DFT results

Q: What does DFT (PBEsol) give for SnGe [Imm2] (+2.4% biaxial strain in the (100) plane)?
A: The lattice constant a is 4.234 Å, the lattice constant b is 4.428 Å, the lattice constant c is 31.38 Å, the density is 5.400 g/cm³, the mean distance to the nearest neighbour is 2.632 Å and the shortest distance from Ge to its first shell of neighbours is 2.537 Å.

Q: What does DFT (PBEsol) give for GaO3Sc [R32]?
A: The lattice constant a is 5.154 Å, the lattice constant c is 13.93 Å, the density is 5.059 g/cm³ and the mean distance to the nearest neighbour is 1.994 Å.

Task: estimate the DFT (PBEsol) result for a 2D slab of BrGeI.
Answer: lattice constant a 4.089 Å, mean distance to the nearest neighbour 2.860 Å, height between the outermost atoms 3.316 Å, shortest distance from I to its first shell of neighbours 2.966 Å and longest distance from I to its first shell of neighbours 2.966 Å

Q: What does PBE+D3(BJ) give for 6H-CdI2 [P-3m1] (-1.5% biaxial strain in the (0001) plane)?
A: The lattice constant a is 4.177 Å, the lattice constant c is 20.73 Å, the density is 5.822 g/cm³, the mean distance to the nearest neighbour is 2.985 Å, the shortest distance from Cd to its first shell of neighbours is 2.984 Å and the longest distance from Cd to its first shell of neighbours is 2.985 Å.
Experimentally, unstrained CdI2 (P-3m1 polytype with c = 20.52 A) has a = 4.24, c = 20.52 Å. Experimentally, unstrained CdI2 (α (C6), P-3m1) has a density of 5.67 g/cm³.